Simulation summary

## Fe2YI8 in C2/m
r2SCAN+U+rVV10 results
enthalpy of formation: -0.7 eV per atom

## UCe2Tl3S6 in C2/m
r2SCAN+rVV10 results
enthalpy of formation: -1.6 eV per atom

## V2Ta2TiB6 in Cmmm
DFT (r2SCAN) results
enthalpy of formation: -0.9 eV per atom

## CaPaCl6 in C2/m
r2SCAN+rVV10 results
enthalpy of formation: -2.5 eV per atom

## PdCs2Br4Cl2 in I4/mmm
r2SCAN+rVV10 results
enthalpy of formation: -1.3 eV per atom

## AlIrY2 in P21/m
DFT (r2SCAN) results
enthalpy of formation: -0.7 eV per atom

## CsCl-type NiSi
DFT (r2SCAN) results
enthalpy of formation: -0.2 eV per atom
measured: NiSi (Pnma): formation enthalpy -20.6 kcal/mol (298 K)

## Li2LaIO6 in R-3
DFT (r2SCAN) results
enthalpy of formation: -1.9 eV per atom

## Au3PdBa3 in Imm2
DFT (r2SCAN) results
enthalpy of formation: -0.8 eV per atom

## Nb2RuAl3 in P63/mmc
DFT (r2SCAN) results
enthalpy of formation: -0.5 eV per atom

## PdRh3La6 in P21/m
DFT (r2SCAN) results
enthalpy of formation: -0.7 eV per atom

## Ag6Pd6Sr in Immm
DFT (r2SCAN) results
enthalpy of formation: -0.2 eV per atom

## AcK3As2S8 in C2/c
r2SCAN+rVV10 results
enthalpy of formation: -1.1 eV per atom

## Au4Na6K in P-6m2
DFT (r2SCAN) results
enthalpy of formation: -0.3 eV per atom

## Sr8Zn2Ga in C2/m
DFT (r2SCAN) results
enthalpy of formation: -0.1 eV per atom

## LaBiCl6 in C2/m
r2SCAN+rVV10 results
enthalpy of formation: -1.9 eV per atom